Computed values

We ran PBE0-D3(BJ)//ωB97X-D3(BJ) on the gas-phase complex formed between Ti(CH3)Cl3 and HN(CH3)2 before protolysis releases CH4 and leaves Ti(N(CH3)2)Cl3 (multiplicity = 1) (remark: not checked against measurements) and found that its H(298 K) − ΣH(free reactants, 298 K) is -70.2 kJ/mol.
When the pre-reactive complex for the oxidative addition reaction NiCl2 + SiHCl3 → NiH(SiCl3)Cl2 in the gas phase (multiplicity = 3) is calculated with r²SCAN-D4//ωB97X-D3(BJ) (remark: not checked against measurements), the H(298 K) − ΣH(free reactants, 298 K) is -30.0 kJ/mol.
We ran PBE0-D3(BJ)//ωB97X-D3(BJ) on the reactant complex for gas-phase abstraction from Al(CH3)3 by NH2 to give Al(CH2)(CH3)2 and NH3 (in the doublet electronic state) (remark: not checked against measurements) and found that its H(298 K) − ΣH(free reactants, 298 K) is -129.9 kJ/mol.
We ran PW6B95-D3(BJ)//ωB97X-D3(BJ) on the reactant complex of the gas-phase reaction Mo(cyclo[CH2CHCHCHCHCHCH])(CO)2 + Si(CH3)(OSiH3)3 → Mo(cyclo[CH2CHCHCHCHCHCH])(Si(OSiH3)3)(CH3)(CO)2 (singlet; second reactant: a molecular model of a methyl; surface modeled: a low-k organosilicate) (remark: not checked against measurements) and found that its H(298 K) − ΣH(free reactants, 298 K) is -121.8 kJ/mol.
When the reactant complex of the gas-phase abstraction Rh(EtCp)(CO)2 + CH3 → Rh(cyclo[C(CHCH3)CHCHCHCH])(CO)2 + CH4 (in the doublet electronic state) is calculated with PBE0-D3(BJ)//ωB97X-D3(BJ) (remark: not checked against measurements), the H(298 K) − ΣH(free reactants, 298 K) is -5.3 kJ/mol.
When the product complex for the gas-phase ligand-exchange reaction IrCl(CO)3 + Al(C2H5)3 → Ir(C2H5)(CO)3 + Al(C2H5)2Cl (multiplicity = 1) is calculated with r²SCAN-D4//ωB97X-D3(BJ) (remark: not checked against measurements), the H(298 K) − ΣH(free reactants, 298 K) is -145.1 kJ/mol.
When the reactant complex of the gas-phase protolysis TiCpCl3 + HCOOH → Ti(HCOO)Cl3 + CpH (multiplicity = 1) is calculated with PW6B95-D3(BJ)//ωB97X-D3(BJ) (remark: not checked against measurements), the H(298 K) − ΣH(free reactants, 298 K) is -30.0 kJ/mol.
We ran PBE0-D3(BJ)//ωB97X-D3(BJ) on an intermediate of the gas-phase addition MoO2(acac)2 + NH3 → Mo(NH2O)(acac)2(OH) (singlet, whose only reacting bonds are the old H-N and the new N-O; acac: acetylacetonate) (remark: not checked against measurements) and found that its H(298 K) − ΣH(free reactants, 298 K) is 221.3 kJ/mol.